Simulation summary

- NbMo2CrC2 (niobium molybdenum chromium carbide) (#156), tantalum atom occupying a niobium lattice site, substitution level 1/4: TASK (remark: doubtful: the average over energy may be far from the value at the Fermi level itself, and can even change the other way) density of states within about 0.4 eV of the Fermi level 0.528 states/eV per atom